Computed values

When gaseous Si(OMe)3(OEt) (name: ethoxytrimethoxysilane) is calculated with binary-encounter-Bethe (BEB) theory on G0W0 levels//ωB97X-D3(BJ) (remark: not checked against measurements), the rate coefficient for ionization by electron impact (Maxwell–Boltzmann distribution, k_BT_e = 2 eV) is 3.3e-16 m³/s, the rate coefficient for ionization by electron impact (Maxwell–Boltzmann distribution, k_BT_e = 3 eV) is 3.3e-15 m³/s, the rate coefficient for ionization by electron impact (Maxwell–Boltzmann distribution, k_BT_e = 5 eV) is 2.5e-14 m³/s and the rate coefficient for ionization by electron impact (Maxwell–Boltzmann distribution, k_BT_e = 10 eV) is 1.5e-13 m³/s.
When the gas-phase dissociative electron attachment e⁻ + Ge(hmds)(OH) → Ge(hmds) + OH⁻ (hmds: bis(trimethylsilyl)amido) is calculated with B2GP-PLYP-D3(BJ)//ωB97X-D3(BJ) (remark: not checked against measurements), the thermochemical reaction threshold ΔE(0 K) is 2.63 eV.
When an anatase TiO2/SnO2 (100) superlattice (2 and 1 cation planes in turn, stress-free, space group Imma, the ideal anatase cell's axes) is calculated with PBEsol (remark: the same calculation in r2SCAN+rVV10 missed its lab check), the soft-mode frequency ωs in the a direction is 153 1/cm, the frequency of the b-polarised soft phonon is 79 1/cm, the frequency of the soft mode polarized along c is 304 1/cm, the ratio of the soft-mode dielectric strength to the ionic permittivity along a is 0.20, the b-axis soft-mode contribution normalized to the b-axis ionic dielectric constant is 0.18 and the ratio of the soft-mode dielectric strength to the ionic permittivity along c is 0.51.
When V solute in Mo2C (molybdenum hemicarbide) (space group Pbcn) (chemical potentials bounded by the elemental phases or spontaneous vacancy formation, competing compounds not considered) is calculated with r²SCAN (remark: this method missed its lab check; this route is in doubt), the activation energy for Mo-vacancy-mediated diffusion at equilibrium under Mo-rich conditions, referenced to the most stable site is 5.05 eV and the equilibrium activation energy Q for diffusion via Mo vacancies in the C-rich limit, measured from its lowest-energy site is 4.79 eV.
When initially bare α-quartz SiO2(0001), closed by siloxane bridges, after replacing 3.5 O per nm² by S (lateral cell area of 1.44 nm²) is calculated with r2SCAN+rVV10 (remark: from a provisional projection), the average ICOHP of uncleaved silicon–oxygen back bonds before the surface is modified (raised surface Si with 2 added S attached) is -9.09 eV and the average ICOHP of the intact Si–O back bonds after modification for a lifted surface Si atom bonded to 2 added S is -8.24 eV.
When antipolar orthorhombic (Pbca) Hf0.5Zr0.5O2 (clamped to the polar phase's (101) plane at +2% biaxial strain, in its own lowest orientation, one quasi-random Hf16Zr16O64 cell) is calculated with LDA (remark: not checked against measurements), the minimum pseudocubic lattice parameter is 4.997 Å, the intermediate pseudocubic lattice parameter is 5.097 Å and the longest pseudocubic lattice constant is 5.222 Å.
When an O atom (bonded to 3 Ga; 2.72 Å from the defect) at an O vacancy holding one H (charge -1; as H on metal; the missing O was bonded to 3 Ga; nearest metals Ga at 1.6 Å, Ga at 1.7 Å, Ga at 2.1 Å, Ga at 3.2 Å and Ga at 3.6 Å) in amorphous GaZnO_x (Ga/Zn = 5/1) is calculated with r²SCAN (remark: not checked against measurements; a learned potential made the glass; metals trap two of the electrons; without the cell's charged background, about 0.2 eV higher per unit of positive charge; with the core hole its sign may differ), the O 1s binding energy shift in the initial-state approximation, relative to the O mean in the pristine film is -0.20 eV and the change in the atom's initial-state O 1s binding energy on introducing the defect is -0.23 eV.
When Ge substituting for Rh at the Σ3 (111)[1-10] symmetric tilt grain boundary in CsCl-type RhAl (one solute atom per 0.61 nm²) is calculated with RPBE (remark: not checked against measurements; the solute relaxes over 1 Å off that site), the solute segregation energy to the energetically preferred site from a substitutional site in bulk RhAl (negative if bound) is -1.75 eV.